Computed values

Within r2SCAN+D3(BJ)-ATM, NbVO5 (P21/m) is found to have an energy relative to the composition-weighted average of V$_{2}$O$_{5}$ and Nb$_{2}$O$_{5}$ in their P21/m forms of 36.43 meV/atom.